compound, symmetry, case, method, mean phonon thermal conductivity κph at 300 K and 20 nm grain size from the Boltzmann transport equation with a machine-learned interatomic potential [W/m·K]
ZnGeN₂, Pmc2₁, "temperature: 300, grain: 20", "Boltzmann equation in PET-MAD, on a structure that the potential relaxed and DFT didn't", 9.91
GeO₂, Pbcn, "temperature: 300, grain: 20", "Boltzmann equation in PET-MAD, on a structure that the potential relaxed and DFT didn't", 9.37
ZnSi₂Se, R3m, "temperature: 300, grain: 20", "Boltzmann equation in PET-MAD, on a structure that the potential relaxed and DFT didn't", 4.85
Mg2BeN2, R-3m, "temperature: 300, grain: 20", "Boltzmann equation in PET-MAD, on a structure that the potential relaxed and DFT didn't", 11.74
ZnMg₂N₂, I4/mmm, "temperature: 300, grain: 20", "Boltzmann equation in PET-MAD, on a structure that the potential relaxed and DFT didn't", 11.21
RhAlMgO₄, Imma, "temperature: 300, grain: 20", "Boltzmann equation in PET-MAD, on a structure that the potential relaxed and DFT didn't", 11.26
calcite-type GaBO₃, -, "temperature: 300, grain: 20", "Boltzmann equation in PET-MAD, on a structure that the potential relaxed and DFT didn't", 6.47
Si₅C₂N₄, P31m, "temperature: 300, grain: 20", "Boltzmann equation in PET-MAD, on a structure that the potential relaxed and DFT didn't", 17.47
ZrGeO₄, I4₁/a, "temperature: 300, grain: 20", "Boltzmann equation in PET-MAD, on a structure that the potential relaxed and DFT didn't", 5.67
monoclinic AlGaO₃, C2/m, "temperature: 300, grain: 20", "Boltzmann equation in PET-MAD, on a structure that the potential relaxed and DFT didn't", 7.95
TaHf₂O₂N₃, Cmcm, "temperature: 300, grain: 20", "Boltzmann equation in PET-MAD, on a structure that the potential relaxed and DFT didn't", 4.39
BeGeN₂, Pmc2₁, "temperature: 300, grain: 20", "Boltzmann equation in PET-MAD, on a structure that the potential relaxed and DFT didn't", 14.78